Calculated properties

Cs4P2Pt in No. 166 was studied in r²SCAN+rVV10, where its electron effective mass m_n* (density of states) equals 1.7 mₑ, its conduction band effective density of states N_c at 300 K equals 5.4e+19 cm^-3, its separation between the lowest conduction band and the next one of the same spin equals 0.16 eV, its valence-band hole effective mass equals 3.9 mₑ, its effective hole mass for density of states calculations equals 4.1 mₑ and its valence-band effective DOS at 300 K equals 2.1e+20 cm^-3.
RbBe2MoF8 in R-3 was studied in r²SCAN+U, where its electron effective mass m_n* (density of states) equals 27 mₑ, its conduction band effective density of states N_c at 300 K equals 3.5e+21 cm^-3, its separation between the lowest conduction band and the next one of the same spin equals 0.00 eV, its separation between the spin-up and spin-down conduction band minima equals 0.15 eV, its valence-band hole effective mass equals 49 mₑ and its effective hole mass for density of states calculations equals 13 mₑ.
CrF6In2Rb in No. 58 was studied in r²SCAN+U, where its electron effective mass m_n* (density of states) equals 0.82 mₑ, its conduction band effective density of states N_c at 300 K equals 1.9e+19 cm^-3, its separation between the lowest conduction band and the next one of the same spin equals 0.00 eV, its separation between the spin-up and spin-down conduction band minima equals 0.54 eV, its valence-band hole effective mass equals 4.9 mₑ and its effective hole mass for density of states calculations equals 3.8 mₑ.
Within r²SCAN, CeAgO(AsO4) in C2/c is found to have an electron effective mass m_n* (density of states) of 47 mₑ, a conduction band effective density of states N_c at 300 K of 8.1e+21 cm^-3, a spacing of the two lowest CBs of 0.00 eV, a valence-band hole effective mass of 7.3 mₑ, an effective hole mass for density of states calculations of 11 mₑ and a valence-band effective DOS at 300 K of 9e+20 cm^-3.
BaYF6 in P-1 was studied in r²SCAN, where its electron effective mass m_n* (density of states) equals 26 mₑ, its conduction band effective density of states N_c at 300 K equals 3.4e+21 cm^-3, its spacing of the two lowest CBs equals 0.01 eV, its valence-band hole effective mass equals 20 mₑ, its effective hole mass for density of states calculations equals 16 mₑ and its valence-band effective DOS at 300 K equals 1.6e+21 cm^-3.
Na3S6V2Zr in No. 12 was studied in r²SCAN, where its electron effective mass m_n* (density of states) equals 14 mₑ, its conduction band effective density of states N_c at 300 K equals 1.3e+21 cm^-3, its separation between the lowest conduction band and the next one of the same spin equals 0.75 eV, its valence-band hole effective mass equals 4.1 mₑ, its effective hole mass for density of states calculations equals 3.4 mₑ and its valence-band effective DOS at 300 K equals 1.5e+20 cm^-3.
Within r²SCAN, MgO2Zn in No. 166 is found to have an electron effective mass m_n* (density of states) of 0.51 mₑ, a conduction band effective density of states N_c at 300 K of 9e+18 cm^-3, a valence-band hole effective mass of 2.2 mₑ, an effective hole mass for density of states calculations of 4.2 mₑ, a valence-band effective DOS at 300 K of 2.2e+20 cm^-3 and an E(VB) − E(VB−1) of 0.00 eV.
INa6O5Sb in No. 216 was studied in r²SCAN, where its electron effective mass m_n* (density of states) equals 0.43 mₑ, its conduction band effective density of states N_c at 300 K equals 7.1e+18 cm^-3, its spacing of the two lowest CBs equals 3.26 eV, its effective hole mass for density of states calculations equals 46 mₑ, its valence-band effective DOS at 300 K equals 7.8e+21 cm^-3 and its E(VB) − E(VB−1) equals 0.00 eV.
AgCl8K4Na3 in No. 166 was studied in r²SCAN+rVV10, where its electron effective mass m_n* (density of states) equals 0.45 mₑ, its conduction band effective density of states N_c at 300 K equals 7.5e+18 cm^-3, its spacing of the two lowest CBs equals 1.84 eV, its valence-band hole effective mass equals 11 mₑ, its effective hole mass for density of states calculations equals 18 mₑ and its valence-band effective DOS at 300 K equals 1.9e+21 cm^-3.
B10CaO19Pr2 in No. 5 was studied in r²SCAN, where its electron effective mass m_n* (density of states) equals 14 mₑ, its conduction band effective density of states N_c at 300 K equals 1.3e+21 cm^-3, its spacing of the two lowest CBs equals 0.01 eV, its valence-band hole effective mass equals 15 mₑ, its effective hole mass for density of states calculations equals 12 mₑ and its valence-band effective DOS at 300 K equals 1e+21 cm^-3.
Within r²SCAN, strontium trisulfide in No. 113 is found to have an electron effective mass m_n* (density of states) of 1.2 mₑ, a conduction band effective density of states N_c at 300 K of 3.2e+19 cm^-3, a spacing of the two lowest CBs of 0.09 eV, a valence-band hole effective mass of 2.4 mₑ, an effective hole mass for density of states calculations of 4.7 mₑ and a valence-band effective DOS at 300 K of 2.6e+20 cm^-3.
Within r²SCAN+rVV10, Cs2Ni3Se4 in No. 69 is found to have an electron effective mass m_n* (density of states) of 3.0 mₑ, a conduction band effective density of states N_c at 300 K of 1.3e+20 cm^-3, a spacing of the two lowest CBs of 0.28 eV, a valence-band hole effective mass of 1.6 mₑ, an effective hole mass for density of states calculations of 4.2 mₑ and a valence-band effective DOS at 300 K of 2.2e+20 cm^-3.
P10RaSi7 in No. 1 was studied in r²SCAN, where its electron effective mass m_n* (density of states) equals 0.53 mₑ, its conduction band effective density of states N_c at 300 K equals 9.8e+18 cm^-3, its spacing of the two lowest CBs equals 0.29 eV, its valence-band hole effective mass equals 1.4 mₑ, its effective hole mass for density of states calculations equals 2.6 mₑ and its valence-band effective DOS at 300 K equals 1.1e+20 cm^-3.
Within r²SCAN, GaNb2F11 in Ibam is found to have an electron effective mass m_n* (density of states) of 5.3 mₑ, a conduction band effective density of states N_c at 300 K of 3e+20 cm^-3, a spacing of the two lowest CBs of 0.00 eV, a valence-band hole effective mass of 2.9 mₑ, an effective hole mass for density of states calculations of 3.2 mₑ and a valence-band effective DOS at 300 K of 1.4e+20 cm^-3.
Within r²SCAN, MnNaSSe in No. 59 is found to have an electron effective mass m_n* (density of states) of 2.8 mₑ, a conduction band effective density of states N_c at 300 K of 1.2e+20 cm^-3, a separation between the lowest conduction band and the next one of the same spin of 0.04 eV, a valence-band hole effective mass of 0.62 mₑ, an effective hole mass for density of states calculations of 1.1 mₑ and a valence-band effective DOS at 300 K of 3e+19 cm^-3.
CdPuF6 in Fm-3m was studied in r²SCAN, where its electron effective mass m_n* (density of states) equals 10 mₑ, its conduction band effective density of states N_c at 300 K equals 8e+20 cm^-3, its separation between the lowest conduction band and the next one of the same spin equals 0.02 eV, its effective hole mass for density of states calculations equals 37 mₑ, its valence-band effective DOS at 300 K equals 5.6e+21 cm^-3 and its spacing between the uppermost valence band and the next one of like spin equals 0.55 eV.
Within r²SCAN+rVV10, BaBiCl6Li in No. 149 is found to have an electron effective mass m_n* (density of states) of 1.5 mₑ, a conduction band effective density of states N_c at 300 K of 4.4e+19 cm^-3, a spacing of the two lowest CBs of 0.16 eV, a valence-band hole effective mass of 7.5 mₑ, an effective hole mass for density of states calculations of 10 mₑ and a valence-band effective DOS at 300 K of 8.3e+20 cm^-3.
Within r²SCAN+rVV10, K3Nd3S8U in No. 166 is found to have an electron effective mass m_n* (density of states) of 14 mₑ, a conduction band effective density of states N_c at 300 K of 1.3e+21 cm^-3, a separation between the lowest conduction band and the next one of the same spin of 0.14 eV, a valence-band hole effective mass of 4.9 mₑ, an effective hole mass for density of states calculations of 5.6 mₑ and a valence-band effective DOS at 300 K of 3.4e+20 cm^-3.
Bi2CoPdO6 in P21/c was studied in r²SCAN+U, where its electron effective mass m_n* (density of states) equals 2.5 mₑ, its conduction band effective density of states N_c at 300 K equals 1e+20 cm^-3, its separation between the lowest conduction band and the next one of the same spin equals 0.00 eV, its valence-band hole effective mass equals 2.5 mₑ, its effective hole mass for density of states calculations equals 3.5 mₑ and its valence-band effective DOS at 300 K equals 1.6e+20 cm^-3.
Within r²SCAN, rubidium tetracyanoborate in No. 88 is found to have an electron effective mass m_n* (density of states) of 18 mₑ, a conduction band effective density of states N_c at 300 K of 1.9e+21 cm^-3, a spacing of the two lowest CBs of 0.00 eV, a valence-band hole effective mass of 13 mₑ, an effective hole mass for density of states calculations of 16 mₑ and a valence-band effective DOS at 300 K of 1.6e+21 cm^-3.
Zn2GeSiP4 in I-4 was studied in r²SCAN, where its electron effective mass m_n* (density of states) equals 0.60 mₑ, its conduction band effective density of states N_c at 300 K equals 1.2e+19 cm^-3, its spacing of the two lowest CBs equals 0.32 eV, its valence-band hole effective mass equals 0.45 mₑ, its effective hole mass for density of states calculations equals 0.70 mₑ and its valence-band effective DOS at 300 K equals 1.5e+19 cm^-3.
AgCl8H2Pu in No. 2 was studied in r²SCAN+rVV10, where its electron effective mass m_n* (density of states) equals 6.4 mₑ, its conduction band effective density of states N_c at 300 K equals 4.1e+20 cm^-3, its separation between the lowest conduction band and the next one of the same spin equals 0.56 eV, its separation between the spin-up and spin-down conduction band minima equals 1.79 eV, its valence-band hole effective mass equals 4.9 mₑ and its effective hole mass for density of states calculations equals 8.8 mₑ.
C14H18N12NiO8 in No. 2 was studied in r²SCAN+rVV10, where its electron effective mass m_n* (density of states) equals 5.3 mₑ, its conduction band effective density of states N_c at 300 K equals 3.1e+20 cm^-3, its separation between the lowest conduction band and the next one of the same spin equals 0.18 eV, its separation between the spin-up and spin-down conduction band minima equals 0.01 eV, its effective hole mass for density of states calculations equals 11 mₑ and its valence-band effective DOS at 300 K equals 8.9e+20 cm^-3.
BrCd2Sb in No. 122 was studied in r²SCAN+rVV10, where its electron effective mass m_n* (density of states) equals 0.11 mₑ, its conduction band effective density of states N_c at 300 K equals 8.7e+17 cm^-3, its spacing of the two lowest CBs equals 1.97 eV, its valence-band hole effective mass equals 2.4 mₑ, its effective hole mass for density of states calculations equals 7.2 mₑ and its valence-band effective DOS at 300 K equals 4.9e+20 cm^-3.